{"formula": "PbBrCl5", "sg": "C2/c", "xc": "r2SCAN+rVV10", "enthalpy of formation [eV per atom]": -0.60}
{"formula": "FePt6Al", "sg": "P4/mmm", "xc": "r2SCAN", "enthalpy of formation [eV per atom]": -0.51}
{"formula": "Cu5Pd4Si", "sg": "P-1", "xc": "r2SCAN", "enthalpy of formation [eV per atom]": -0.25}
{"formula": "KH4C2PO6", "sg": "P2_1", "xc": "r2SCAN", "enthalpy of formation [eV per atom]": -1.39}
{"formula": "CuGe3As4", "sg": "Pmn2_1", "xc": "r2SCAN", "enthalpy of formation [eV per atom]": 0.01}
{"formula": "KAtCl4", "sg": "I4/mcm", "xc": "r2SCAN+rVV10", "enthalpy of formation [eV per atom]": -1.16}
{"formula": "CrRu5Al4", "sg": "P4/mmm", "xc": "r2SCAN", "enthalpy of formation [eV per atom]": -0.57}
{"formula": "C10H12Br7Mo3S8", "sg": "P-1", "xc": "r2SCAN+rVV10", "enthalpy of formation [eV per atom]": -0.16}
{"formula": "CeKSiSe4", "sg": "P2_1", "xc": "r2SCAN+rVV10", "enthalpy of formation [eV per atom]": -1.44}
{"formula": "Be2FrF5", "sg": "C2", "xc": "r2SCAN", "enthalpy of formation [eV per atom]": -3.42}
{"formula": "K3Cu2HgF9", "sg": "P-3m1", "xc": "r2SCAN", "enthalpy of formation [eV per atom]": -2.28}
{"formula": "ZrSc2K2S6", "sg": "C2/m", "xc": "r2SCAN+rVV10", "enthalpy of formation [eV per atom]": -2.01}
{"formula": "InCd3La4", "sg": "R-3m", "xc": "r2SCAN", "enthalpy of formation [eV per atom]": -0.44}
{"formula": "SmLiS2", "sg": "R-3m", "xc": "r2SCAN", "enthalpy of formation [eV per atom]": -2.08}
{"formula": "BiRhSbO6", "sg": "P-31c", "xc": "r2SCAN", "enthalpy of formation [eV per atom]": -1.26}
{"formula": "Cs3B12H12I", "sg": "R-3m", "xc": "r2SCAN", "enthalpy of formation [eV per atom]": -0.52}